Computed values

Task: estimate the r²SCAN result for AgGaSeS (I2₁2₁2₁).
Answer: conduction-band effective mass along c 0.15 m0, electron effective mass along [100] 0.15 m0 and electron effective mass me* along the b direction 0.16 m0

Task: estimate the r²SCAN+rVV10 result for Tl2CaCeSe4 (P2/m).
Answer: electron effective mass me* along the b direction 9.2 m0 and electron effective mass along [101] 37 m0

Task: estimate the r²SCAN+rVV10 result for Rb₂HI (R3̄m).
Answer: in-plane electron effective mass m*ab 0.61 m0 and conduction-band effective mass along c 0.36 m0

Q: What does r²SCAN+rVV10 give for BaCr2Se4 (Pmmn)?
A: The electron effective mass along [100] is 0.90 m0 and the conduction-band effective mass along c is 1.5 m0.

Task: estimate the r²SCAN+rVV10 result for C₇H₉N₃O₄ (P1̄).
Answer: effective electron mass along a direction 3° from [010] 2.2 m0, electron effective mass at 6° from the a axis 11 m0 and me* at 3° from the ab-plane normal 43 m0

Task: estimate the r²SCAN result for NaSi3As3 (Pbam).
Answer: conduction-band effective mass along c 0.28 m0, electron effective mass along [100] 1.1 m0 and electron effective mass me* along the b direction 1.7 m0

Q: What does r²SCAN give for Ca₃Ga₂As₄ (Pnnm)?
A: The conduction-band effective mass along c is 0.11 m0, the electron effective mass along [100] is 0.17 m0 and the electron effective mass me* along the b direction is 0.27 m0.

Q: What does r²SCAN give for K5ReO6 (C2/m)?
A: The effective electron mass at 5° to the [101] direction is 1.6 m0, the electron effective mass me* along the b direction is 2.3 m0 and the effective electron mass at 7° to the [101̄] direction is 2.6 m0.

Task: estimate the r²SCAN result for ErAl3(BO3)4 (R32).
Answer: in-plane electron effective mass m*ab 6.2 m0 and conduction-band effective mass along c 1.3 m0

Q: What does r²SCAN+rVV10 give for KCdScBr₆ (P3̄1c)?
A: The in-plane electron effective mass m*ab is 1.6 m0.

Q: What does r²SCAN+rVV10 give for SrB₂Se₆ (Cmce)?
A: The conduction-band effective mass along c is 0.65 m0, the electron effective mass along [100] is 0.87 m0 and the electron effective mass me* along the b direction is 1.7 m0.

Task: estimate the r²SCAN+rVV10 result for BaCu₂SnSeS₃ (P1).
Answer: electron mass 2° off the c-axis 0.22 m0, effective electron mass at 21° to the [111̄] direction 0.29 m0 and effective electron mass at 19° to the [11̄0] direction 0.53 m0